GaAl2N3(1 0 0) surface in I-4m2, thickness t = 4.7 Å | HISS (remark: doubtful: it includes the strain energy of another functional's geometry) | surface energy: 2.5 J/m²
SrSeO3(1 0 0) surface in P2_1/m, thickness t = 12.6 Å | MACE-MPA-0 (machine-learned potential) | surface energy: 0.6 J/m²
MoNiAu2(1 1 0) surface in P4mm, thickness t = 3.9 Å | PET-OMat-S (machine-learned potential) | surface energy: 1.5 J/m²
Zr3In(10-10) surface in P6_3/mmc, thickness t = 10.8 Å | DFT (PBEsol) | surface energy: 1.8 J/m²
Pb2CdSSe2(1 1 0) surface in I4mm, thickness t = 11.9 Å | hybrid DFT (HSE06) | surface energy: 0.1 J/m²
AlBiS2(11-20) surface in R-3m, thickness t = 8.7 Å | hybrid DFT (HSE06) (remark: doubtful: it includes the strain energy of another functional's geometry) | surface energy: 0.5 J/m²
Sc2SiSe in R-3m, (11-20) surface, 3.8 Å film | hybrid DFT (HSE06) (remark: doubtful: it includes the strain energy of another functional's geometry) | surface energy: 1.1 J/m²
BaZnSe2(1 0 1) surface in P4_2/m, thickness t = 4.3 Å | hybrid DFT (HSE06) | surface energy: 0.3 J/m²
UCu2P2(11-20) surface in P-3m1, thickness t = 3.8 Å | DFT-LDA (remark: doubtful: it includes the strain energy of another functional's geometry) | surface energy: 1.5 J/m²
Ba2CaUO6(0 1 0) surface in P2_1/c, thickness t = 9.1 Å | DFT (PBEsol) | surface energy: 1.1 J/m²
K2NaNbO4(1 0 0) surface in I-4, thickness t = 11.4 Å | DFT (PBEsol) | surface energy: 0.4 J/m²
BaZrN2(1 0 0) surface in P4/nmm, thickness t = 10.3 Å | DFT (r2SCAN) | surface energy: 1.1 J/m²
W3RuIr2 in P4/mmm, (110) surface, 7.8 Å film | SevenNet-l3i5 (machine-learned potential) | surface energy: 2.6 J/m²
In3GaPAs3(11-20) surface in P3m1, thickness t = 10.5 Å | DFT (PBEsol) | surface energy: 0.5 J/m²
Mg2CdZn2S5(1 0 0) surface in I-4m2, thickness t = 5.9 Å | hybrid DFT (HSE06) | surface energy: 0.5 J/m²
RbWCl6(11-20) surface in R-3m, thickness t = 14.2 Å | r²SCAN+SOC (remark: doubtful: it includes the strain energy of another functional's geometry) | surface energy: 0.1 J/m²
Cd4S3Te in Cm, (010) surface, 6.4 Å film | BLYP (remark: doubtful: it includes the strain energy of another functional's geometry) | surface energy: 0.2 J/m²
RbNa2NiO2 in I4/mmm, (100) surface, 6.9 Å film | DFT (r2SCAN) (remark: doubtful: the reference from which the result counts may be unsound) | surface energy: 0.4 J/m²
Pb4SnSe4Te(0 1 0) surface in Cm, thickness t = 8.7 Å | DFT-LDA (remark: doubtful: it includes the strain energy of another functional's geometry) | surface energy: 0.5 J/m²
LuNbO4(0 0 1) surface in C2/m, thickness t = 13.5 Å | HISS+SOC (remark: doubtful: it includes the strain energy of another functional's geometry) | surface energy: 1.1 J/m²
Cd2Hg2ZnS5(1 0 0) surface in I-4m2, thickness t = 8.1 Å | DFT (PBEsol) | surface energy: 0.4 J/m²
AgCd2AlS4(1 0 0) surface in I-42m, thickness t = 14.3 Å | HSE03 (remark: doubtful: it includes the strain energy of another functional's geometry) | surface energy: 0.6 J/m²
Pd3CuIn2(1 0 1) surface in P4/mmm, thickness t = 9.2 Å | DFT (PBEsol) | surface energy: 1.6 J/m²
KCoCl3(10-10) surface in P6_3/mmc, thickness t = 5.9 Å | MACE-MPA-0 (machine-learned potential) | surface energy: 0.1 J/m²